Calculated properties

shorted metal-ferroelectric-metal structure of Pca2_1 Hf0.5Zr0.5O2(001) with Pt(110) as top and bottom electrodes, monodomain ordered-alloy ferroelectric 8 cation layers thick, fcc Pt constrained to its in-plane lattice, abrupt interfaces, polarization with respect to Fm-3m fluorite
functional: TASK on r2SCAN+rVV10 geometries
remark: the same calculation in HSE06 missed its lab check; the electrode is strained by up to 5.7%; an electrode reconstructed
Φp (P pointing toward the interface): 1.54 eV